DFT results

Crystal, Space group, Method, Remark, Result
gadolinium gallium garnet, "Ia-3d, cubic", DFT-r2SCAN, the magnetic order is undecided, largest atom-resolved magnetic moment 6.88 μ_B; net magnetization 0.00 T; min(E_non-FM) − EFM -1 meV per magnetic atom
Al5Mn2Ti, "I4/mmm, tetragonal", DFT-r2SCAN, -, largest atom-resolved magnetic moment 2.91 μ_B; net magnetization 0.56 T; modulus of the electron spin polarization P(EF) 48 %; min(E_non-FM) − EFM 17 meV per magnetic atom
Ag3LiO4, "Cmmm, orthorhombic", DFT-r2SCAN, -, largest atom-resolved magnetic moment 0.21 μ_B; net magnetization 0.00 T; modulus of the electron spin polarization P(EF) 0.00 %; min(E_non-FM) − EFM -4 meV per magnetic atom
B3Cr2, "Cmcm, orthorhombic", DFT-r2SCAN, -, largest atom-resolved magnetic moment 1.70 μ_B; net magnetization 0.00 T; modulus of the electron spin polarization P(EF) 0.00 %
La3Si4, "Immm, orthorhombic", DFT-r2SCAN, the magnetic order is undecided, largest atom-resolved magnetic moment 0.10 μ_B; net magnetization 0.04 T; modulus of the electron spin polarization P(EF) 23 %
AsCoTa4, "P4/nbm, tetragonal", r2SCAN+rVV10, the magnetic order is undecided, largest atom-resolved magnetic moment 0.54 μ_B; net magnetization 0.00 T; modulus of the electron spin polarization P(EF) 0.00 %; min(E_non-FM) − EFM -3 meV per magnetic atom
hetaerolite (zinc manganite), -, DFT-HSE06, -, largest atom-resolved magnetic moment 3.30 μ_B; net magnetization 0.00 T; min(E_non-FM) − EFM -51 meV per magnetic atom
In3O6V, "Ia-3, cubic", DFT-r2SCAN, -, largest atom-resolved magnetic moment 1.55 μ_B; net magnetization 0.00 T
Mn3Fe4(PO4)6, P-1, r2SCAN+U, -, largest atom-resolved magnetic moment 4.24 μ_B; net magnetization 0.00 T; min(E_non-FM) − EFM -25.2 meV per magnetic atom
Fe7InN2, "Fm-3m, cubic", DFT-r2SCAN, -, largest atom-resolved magnetic moment 3.21 μ_B; net magnetization 1.80 T; modulus of the electron spin polarization P(EF) 79 %; min(E_non-FM) − EFM 50 meV per magnetic atom
AgSb2F12, P-1, DFT-r2SCAN, -, largest atom-resolved magnetic moment 0.62 μ_B; net magnetization 0.00 T; min(E_non-FM) − EFM -1 meV per magnetic atom
MnO3Zr, "R-3, rhombohedral", r2SCAN+U, -, largest atom-resolved magnetic moment 4.23 μ_B; net magnetization 0.00 T; min(E_non-FM) − EFM -11 meV per magnetic atom